## Cs3In2Br9 (P63/mmc)
r2SCAN+rVV10 and r2SCAN results
Fröhlich α (electrons): 4.26
E_b (electron polaron): 64 meV
electron polaron effective mass: 2.1 m_e
Fröhlich polaron coupling constant for holes: 6.56
mean polar LO phonon energy: 14 meV

## GaLaOS₂ (Pca2₁)
r²SCAN results
ε_s: 14.5

## AsP₂O₇ (P1)
r²SCAN results
ε_s: 9.0

## CrB-type calcium monosilicide (Cmcm)
r²SCAN results
dimensionless electron–phonon coupling (EPC) strength λ: 0.24
percentage of the electron-phonon coupling constant λ from the three lowest branches: 19 %
superconducting critical temperature T_c: 0.00 K
anisotropic T_c: 0.00 K
phonon-enhanced Sommerfeld coefficient: 2.0 mJ/(K² mol of formula units)
electronic density of states N(E_F) for both spin directions: 0.35 per eV per atom

## cadmium diarsenide (I4₁22), negative charge carriers (e⁻)
PBEsol on HSE06 bands + spin-orbit coupling results
carrier drift mobility (300 K): 400 cm²/Vs
weighted carrier mobility at 300 K: 65 cm²/Vs
D(300 K): 10 cm²/s
momentum scattering time (300 K): 52 fs
relative contribution of the acoustic branches to electrical resistivity (nearest 5%): 10
conductivity effective mass m*_c at T = 300 K: 0.23 m_e

## AlCd₂AgSe₄ (I4̄2m), hole carriers
r2SCAN + spin-orbit coupling results
peak thermoelectric power factor per relaxation time at 300 K: 19 ×10¹⁰ W/(m K² s)
peak thermoelectric power factor per relaxation time at 600 K: 37 ×10¹⁰ W/(m K² s)
peak thermoelectric power factor per relaxation time at 900 K: 46 ×10¹⁰ W/(m K² s)

## SnIn₅Sb₃Te (P1), hole carriers
HSE06 + spin-orbit coupling results
peak thermoelectric power factor per relaxation time at 300 K: 4.5 ×10¹⁰ W/(m K² s)
peak thermoelectric power factor per relaxation time at 600 K: 13 ×10¹⁰ W/(m K² s)
peak thermoelectric power factor per relaxation time at 900 K: 25 ×10¹⁰ W/(m K² s)

## SrAs2O6 (P-31m), electrons
r2SCAN + spin-orbit coupling results
thermopower at 900 K for a doping level of 1e+18 cm⁻³: -544 μV/K
thermopower at 900 K for a doping level of 1e+19 cm⁻³: -347 μV/K
thermopower at 900 K for a doping level of 1e+20 cm⁻³: -164 μV/K

## lanthanum nickel manganite (P2₁/c), T = 600 K
r2SCAN+U results
κ_L along a: 2.4 W/(m·K)
b-axis lattice thermal conductivity: 2.2 W/(m·K)
c-axis lattice thermal conductivity: 2.1 W/(m·K)

## SnAlAgTe₄ (I4̄)
r2SCAN and r2SCAN+rVV10 results
max. EO coefficient r_ij: 10.4 pm/V
maximum electro-optic figure of merit n³r: 310 pm/V
largest electro-optic n³r normalised to the permittivity along the field: 26.4 pm/V

## lead polonide (Fm3̄m)
HSE06 + spin-orbit coupling results
300 K conductivity-to-relaxation-time ratio (undoped): 15 ×10¹⁸ per Ω m s
600 K conductivity-to-relaxation-time ratio (undoped): 33 ×10¹⁸ per Ω m s
900 K conductivity-to-relaxation-time ratio (undoped): 54 ×10¹⁸ per Ω m s

## Rb4OBr2 (I4/mmm), holes
HSE06 + spin-orbit coupling results
thermopower at 600 K for a doping level of 1e+18 cm⁻³: 756 μV/K
thermopower at 600 K for a doping level of 1e+19 cm⁻³: 558 μV/K
thermopower at 600 K for a doping level of 1e+20 cm⁻³: 360 μV/K
thermopower at 600 K for a doping level of 1e+21 cm⁻³: 162 μV/K